{"formula": "monoclinic Bi₂P₄O₁₃", "sg": "C2/c", "case": "Liᵢ, in the growth that favours it most", "xc": "r2SCAN with HSE06 band edges", "defect formation energy ΔH_D,q (q = +1, E_F = E_V) [eV]": -2.56, "defect formation energy ΔH_D,q (q = 0, E_F = E_V) [eV]": 2.22}
{"formula": "BaMgTe2O7", "sg": "Ama2", "case": "(010) surface, ending in Ba over 2 O", "xc": "DFT (r2SCAN)", "γ_surf [J/m2]": 0.52}
{"formula": "orthorhombic Cu₂SiSeS₂", "sg": "Imm2", "case": "(010) face, Cu termination above S, from the bulk band edges", "xc": "DFT (r2SCAN)", "E_vac − E_CBM [eV]": 4.15}
{"formula": "orthorhombic Ba₂SrAs₄", "sg": "Fdd2", "case": "Sn_As, site 16b at 0.08 0 0.01, in the growth that favours it most", "xc": "r2SCAN+rVV10 with HSE06 band edges", "midgap formation energy [eV]": 1.31}
{"formula": "monoclinic C₁₆H₁₂CoN₆S₂", "sg": "C2/c", "case": "(110) face, S termination above H and CH₂", "xc": "r2SCAN+rVV10", "m_loc of the uppermost Co sites [μB]": 2.50}
{"formula": "α-YSF", "sg": "P4/nmm", "case": "neutral F vacancy, F-rich", "xc": "DFT (r2SCAN)", "ΔE_f without atomic relaxation [eV]": 6.60}
{"formula": "rhombohedral FeTi₂(PO₄)₃", "sg": "R-3c", "xc": "DFT (r2SCAN)", "local magnetic moment on Fe [μB]": 3.46, "local magnetic moment on Ti [μB]": -0.33}
{"formula": "orthorhombic Ag₂CuF₄", "sg": "Cmmm", "case": "(201) face, F termination above Ag₂CuF₂, from the bulk band edges", "xc": "hybrid DFT (HSE06)", "E_vac − E_CBM [eV]": 4.15}
{"formula": "tetragonal GeO₂", "case": "V_O", "xc": "DD-RSH-CAM", "remark": "further charges may be stable", "ε(+2/0) − E_v [eV]": 3.75, "E_c − ε(+2/0) [eV]": 1.45}
{"formula": "rhombohedral KTlO₂", "sg": "R-3m", "case": "self-localized hole", "xc": "DFT (r2SCAN)", "polaron self-trapping energy [eV]": 0.26}
{"formula": "MgCdZn2Te4", "sg": "I-42m", "case": "interstitial H", "xc": "r2SCAN+rVV10 with HSE06 band edges", "ε(+1/−1) − E_v [eV]": 1.04, "E_c − ε(+1/−1) [eV]": 1.20}
{"formula": "diamond cubic Si", "sg": "Fd-3m", "case": "(B_Si + Ge_Si) complex", "xc": "DFT (r2SCAN)", "E(d = 3.85 Å) − E(nearest pair) for q = -1 (lowest found) [eV]": -0.05, "E(d = 4.52 Å) − E(nearest pair) for q = -1 (lowest found) [eV]": -0.03, "E(d = 5.45 Å) − E(nearest pair) for q = -1 (lowest found) [eV]": -0.04}